Calculated properties

* FeGeRuTa (F4̄3m, no. 216): r2SCAN computed energy gap including spin-orbit interaction 0.00 eV
* CaScAgAu (P4mm): r2SCAN avg. Bader vol. (Ca) 14.6 Å^3, avg. Bader vol. (Sc) 11.5 Å^3, avg. Bader vol. (Ag) 30.1 Å^3, avg. Bader vol. (Au) 31.3 Å^3
* F₄In₂Pb (I4/mmm, no. 139): r2SCAN r2SCAN band gap without spin-orbit coupling 0.96 eV
* CuHf₃Si₃ (C2/m, no. 12): r2SCAN DOS at the Fermi level 0.33 per eV per atom